Computed values

[PBEsol+DMFT] C40 CrSi2 [P6222], Ag substituting for Si, 1 in 18: maximum long-time d-shell magnetic moment in the paramagnetic phase = 0.316 Bohr magnetons, largest instantaneous d-electron local moment = 1.895 Bohr magnetons
[HSE12] InGaN2 [Pmc2_1, no. 26], (100) slab, 8.3 Å film: ionisation energy = 6.1 eV
[GGA-PBEsol] K3ZnF6 [I4/m, no. 87], neutral Li interstitial, 30-atom cell, from the pure elements: energy of formation = -4.8 eV
[GGA-PBEsol] L21 MnCo2Ge, Ga replacing Mn, 1 in 8 (remark: doubtful: the average over energy may be far from the value at the Fermi level itself, and can even change the other way): spin polarization around the Fermi energy = 55.99 %
[HSE] Ti3Ge [Cmcm, no. 63] (remark: doubtful: it includes the strain energy of another functional's geometry): formation energy = -0.5 eV per atom
[RPA@r²SCAN] SnC7 [P-43m, no. 215]: mixing enthalpy (reference states: Sn and C, both in space group Fd-3m) = 1300 meV atom⁻¹
[r²SCAN+D3(BJ)+SOC] Zn3S2Te [P63mc]: hole effective mass (harmonic mean over directions) = 0.254 m0
[MACE-MPA-0 (machine-learned potential)] Mn3Cr5Fe3Si5 [R3m, no. 160]: cell volume per atom = 11 Å3/atom
[r²SCAN] Pd2CuAl [I4/mmm], (100) surface, 8.0 Å film: work function = 4.6 eV
[HSE] Rb2AgNbSe4 [Fddd, no. 70], (100) slab, 6.0 Å film: ionisation energy = 4.3 eV
[HSE] hcp elemental silver, substitutional Zr dopant, 1 in 36: electronic density of states near the Fermi level (within about 0.4 eV) = 0.285 states/eV per atom
[MEAM (force field)] NiCu [R-3m, no. 166]: cell volume per atom = 11 Å3/atom
[HSE12s] PVS4 [C2/m, no. 12], atomically thin sheet, 1 layer (remark: doubtful): calculated bandgap = 1.3 eV
[rev-vdW-DF2] MoPd3 [I4/mmm, no. 139], (100) slab, 7.7 Å film: work function = 5.2 eV
[GGA-PBEsol] MgLaIrGe2 [I-4m2, no. 119] (remark: without LO-TO splitting): maximum zone-center phonon frequency (no LO-TO splitting) = 311 1/cm
[r²SCAN+D3(BJ)] Cu2CdSiSe4 [Pmn21], As substituting for Cu, 1 in 8 (remark: doubtful: it includes the strain energy of another functional's geometry): substitution energy = 2.4 eV
[r²SCAN] CrAu5 [Cmmm, no. 65], neutral Cr vacancy, 24-atom cell: electronic density of states near the Fermi level (within about 0.4 eV) = 0.347 states/eV per atom, spin polarization around the Fermi energy = 1.85 %, net spin magnetisation per cell = 4.499 Bohr magnetons, max. atomic spin moment m_s = 3.970 Bohr magnetons
[AM05] In2MnZr2S6 [C2/m, no. 12], (010) slab, 16.3 Å film (remark: not the ground state): max. atomic spin moment m_s = 4.436 Bohr magnetons
[GGA-PBEsol] TiNi4P2 [P4_2/mnm, no. 136], (001) slab, 7.0 Å film: electronic density of states near the Fermi level (within about 0.2 eV) = 0.847 states/eV per atom
[LDA] InSnBi [P3m1, no. 156], neutral Bi vacancy, 27-atom cell, from the pure elements (remark: doubtful: it includes the strain energy of another functional's geometry): energy of formation = 0.1 eV
[MS0] TaWMo3 [I4mm, no. 107]: electronic density of states near the Fermi level (within about 0.4 eV) = 0.424 states/eV per atom
[r²SCAN] ZrTa5C6 [P2/m], neutral Ta vacancy (site 3 of 3), 24-atom cell, from the pure elements: energy of formation = 4.7 eV
[r²SCAN+SOC] Pt9Sn2Sb [P4/mmm], neutral N interstitial, 24-atom cell: electronic density of states near the Fermi level (within about 0.4 eV) = 0.409 states/eV per atom
[r²SCAN] Hg2AlGa3Se4 [Cm]: bulk modulus B = 20 GPa